First-principles data

formula	theory	remark	work of separation [J/m²]
W2C (111) on a Sr3SiO (010) substrate	r2SCAN+rVV10	this method failed a lab check: work of separation	2.16